hexagonal Ga2In (P63/mmc)
functional: r2SCAN
5s-projected local density of states at the Fermi level per eV per indium atom: 0.14
5p-projected local density of states at the Fermi level per eV per indium atom: 0.24
4s-projected local density of states at the Fermi level per eV per gallium atom: 0.10
4p-projected local density of states at the Fermi level per eV per gallium atom: 0.29

orthorhombic AgAl2Ba (Cmcm)
functional: r2SCAN
unscreened Drude plasma energy: 4.07 eV
minimum Drude plasma frequency over polarization directions: 3.28 eV
lowest volume plasmon energy Ep: 9.95 eV
solar absorptance αs (opaque): 46 %
luminous transmittance T_lum for a 10 nm thin film: 30 %
hyperbolic spectral bandwidth Δ(ħω): 0.00 eV

ScNi4Ir (F-43m)
functional: r2SCAN
avg. spin mag. moment per Ni (own + induced): 0.49 μB
avg. spin mag. moment per Ir (own + induced): 0.36 μB

tetragonal O4SbY (I41/a)
functional: r2SCAN shifted to the HSE06 gap
direct absorption onset at α = 1 μm⁻¹: 4.45 eV
calculated absorption threshold measured from the band-gap energy: 0.02 eV
direct absorption onset at α = 10 μm⁻¹: 5.03 eV
α_direct at λ = 589 nm: 0.00 per μm
limiting efficiency of a 0.5-micrometre-thick solar cell based on the direct absorption spectrum: 0.0 %

NaCa2Al4(CO3)4(OH)8Cl (P4/nmm)
functional: r2SCAN+rVV10
absolute value of the nuclear quadrupole coupling constant of calcium: 5.18 MHz
highest pure quadrupole resonance frequency of calcium: 0.996 MHz
Vzz(Al): 1.72 ×10²¹ V/m²
electric field gradient asymmetry η at the aluminum nucleus: 0.28
absolute value of the nuclear quadrupole coupling constant of aluminum: 6.10 MHz
highest pure quadrupole resonance frequency of aluminum: 1.80 MHz

monoclinic HfN4Ti5 (C2/m)
functional: r2SCAN
ρλ along the worst axis: 22.5 ×10⁻¹⁶ Ω m²

rhombohedral Be4C6K6O19 (R-3)
functional: r2SCAN
band-gap shift per unit pressure: 128 meV/GPa
calculated change in band gap per unit volumetric strain: -3.99 eV
calculated aV (lowest direct gap): -3.81 eV
bulk modulus (K): 31.3 GPa

tetragonal CuMn2Rh9 (P4/mmm)
functional: r2SCAN
total magnetic moment per atom: 0.00 Bohr magnetons per atom